DFT results

## Mg4W2O9 (space group C2/c)
r2SCAN+U results
energy above hull (E_hull): 64 meV atom⁻¹
crystal density: 6.30 g/cm3

## cuspidine-type Ga₂Pr₄O₉, praseodymium-site zirconium (Zr_Pr), reduced coordinates (0.47, 0.59, 0.19), position 4e
HSE results
remark: 4f levels left out
(+/-) defect level above the top of the valence band: 4.47 eV
(+/-) defect level below the bottom of the conduction band: 0.68 eV

## (111) perovskite NiLiH₃ surface, terminated by Ni over LiH₃
r²SCAN results
work function: 4.44 eV

## (001) HgAg₂SiTe₄ surface (space group I4̄2m), terminated by a half layer of Ag over 2 Te
r2SCAN+rVV10 results
outward relaxation of surface Ag atoms relative to the slab center: -1.32 Å

## La₃Ir₀.₂₅Nb₀.₇₅O₇ (space group Cmcm), randomly mixed alloy
r²SCAN results
avg. NN spacing (Ir–O): 1.98 Å
avg. NN spacing (Nb–O): 2.00 Å

## Ga₂Sr₃P₄ (space group C2/c), gallium-on-phosphorus antisite (Ga_P), crystallographic site 8f, atomic coordinates (0.12, 0.32, 0.02)
DD-RSH-CAM results
(-/2-) defect level above the top of the valence band: 1.53 eV
(-/2-) defect level below the bottom of the conduction band: 0.41 eV

## Ca11Al14O32 (space group C2), interstitial H
r2SCAN with HSE06 band edges results
(+/-) defect level above the top of the valence band: 3.85 eV
(+/-) defect level below the bottom of the conduction band: 1.05 eV

## Zn₂EuGe₂ (space group P4/nmm), As in dilute solid solution
r²SCAN results
remark: it replaces Ge
ΔH_soln (at solute saturation): 0.46 eV
volume change: 2.8 Å³ per solute atom

## (0001) SnRh₂MgO₆ surface (space group R3), terminated by Rh over 3 O and Mg and, on the other side, terminated by Sn over 3 O
r²SCAN results
average surface energy: 1.80 J/m2
mean surface stress (fxx + fyy)/2 (tension positive): 0.3 N/m

## CdTe, hydrogen-gallium pair (Hᵢ–Ga_Cd)
HSE results
(2+/0) defect level above the top of the valence band: 0.62 eV
(2+/0) defect level below the bottom of the conduction band: 0.90 eV

## Nd₄Na₅Si₄O₁₆F (space group I4̄), self-localized hole
r²SCAN results
EST: 1.01 eV
trap level above the valence band edge: 2.61 eV
energy cost of the lattice distortion: 1.60 eV
hopping activation energy Ea: 0.06 eV

## (101̄) K₄Mo₂O₆S₂·3H₂O surface (space group C2/c), terminated by a half layer of O over a half layer of H, a half layer of O, O, H, a half layer of H, MoO, H, a half layer of O and K
r²SCAN results
position of filled surface states above the valence band edge: 0.59 eV
isotropic surface stress f (tensile positive): 0.2 N/m